According to PBE0-D3(BJ)//ωB97X-D3(BJ), the gas-phase abstraction CuI + H → Cu + HI (remark: the same calculation in ωB97M-V missed its lab check on activation energies; the saddle lies below the separated products) has a doublet TS enthalpy relative to isolated reactants (T = 298 K) of -56.2 kJ mol⁻¹. According to ωB97M-V//ωB97X-D3(BJ), the gas-phase protolysis RuCl4 + CH3OH → Ru(CH3O)Cl3 + HCl (remark: this method missed its lab check on activation energies; the saddle lies below the separated products; a ground state's spin is unsure) has an enthalpy of activation at 298 K (singlet pathway, from separated reactants) of 13.2 kJ mol⁻¹. According to CCSD(T)//ωB97X-D3(BJ), the homogeneous gas-phase protolytic reaction between SiHCl3 and HCl producing SiCl4 and H2 (remark: the same calculation in ωB97M-V missed its lab check on activation energies) has an enthalpy of activation at 298 K (singlet pathway, from separated reactants) of 187.4 kJ mol⁻¹. At the CCSD(T)//PBE0-D3(BJ) level, the gas-phase reaction SiH2Br2 + HF → SiHFBr2 + H2 (remark: not checked against measurements; the barrier from the reactants' complex may be much higher) shows a ΔH‡ (298 K), one step, relative to separated reactants of 137.7 kJ mol⁻¹. According to PBE0-D3(BJ)//ωB97X-D3(BJ), the gas-phase reaction Al(CH3CH(CH3)O)(CH3)2 + HOSiH2OSiH2OH → Al(OSiH2OSiH2OH)(CH3CH(CH3)O)(CH3) + CH4 (second reactant: a molecular model of a pair of neighbouring silanols; surface modeled: silica) (remark: not checked against measurements; a proton relay through the neighboring OH wasn't searched, and can be far lower) has an enthalpy of activation at 298 K (singlet pathway, from separated reactants) of -67.6 kJ mol⁻¹. According to PBE0-D3(BJ), the gas-phase reaction Si(NEtMe)4 + NH3 → Si(NH2)(NEtMe)3 + HNEtMe (remark: not checked against measurements; the barrier from the reactants' complex may be much higher) has a ΔH‡ (298 K), one step, relative to separated reactants of 157.9 kJ mol⁻¹ and a ΔS‡ (298 K, 1 bar), one step, relative to separated reactants of -179 J/(mol K). At the ωB97M(2)//PBE0-D3(BJ) level, the gas-phase reaction BH2(OtBu) → BH + tBuOH (remark: not checked against measurements; the saddle lies below the separated products) shows a one-step enthalpy of the transition state relative to the reactants at 298 K of 452.9 kJ mol⁻¹. According to ωB97M(2)//PBE0-D3(BJ), the gas-phase reaction Ta(NtBu)(NEt2)3 + H2 → Ta(NtBu)H(NEt2)2 + HNEt2 (remark: not checked against measurements) has a ΔH‡ (298 K), one step, relative to separated reactants of 107.4 kJ mol⁻¹. According to ωB97M-V//PBE0-D3(BJ), the gas-phase reaction Ta(NMe2)5 → TaH(NMe2)4 + MeN=CH2 (remark: not checked against measurements; the saddle lies below the separated products) has a one-step enthalpy of the transition state relative to the reactants at 298 K of 152.1 kJ mol⁻¹, a ΔG‡ (298 K, 1 bar), one step of 151 kJ mol⁻¹, a ΔG‡ (500 K, 1 bar), one step of 152 kJ mol⁻¹ and a ΔG‡ (700 K, 1 bar), one step of 152 kJ mol⁻¹. According to r²SCAN-D4//PBE0-D3(BJ), the gas-phase reaction TaCl4(NEtMe) → TaHCl4 + MeN=CHMe (remark: not checked against measurements; the saddle lies below the separated products) has a one-step enthalpy of the transition state relative to the reactants at 298 K of 152.3 kJ mol⁻¹. At the r²SCAN-D4//ωB97X-D3(BJ) level, the abstraction reaction SiH3N(CH3)2 + NH2 → SiH2N(CH3)2 + NH3 in the gas phase (remark: the same calculation in ωB97M-V missed its lab check on activation energies) shows a doublet TS enthalpy relative to isolated reactants (T = 298 K) of -7.3 kJ mol⁻¹. At the PBE0-D3(BJ)//ωB97X-D3(BJ) level, the exchange reaction TiF4(g) + SiH2I2(g) → TiF3I(g) + SiH2FI(g) (remark: not checked against measurements) shows an enthalpy of activation at 298 K (singlet pathway, from separated reactants) of 64.5 kJ mol⁻¹.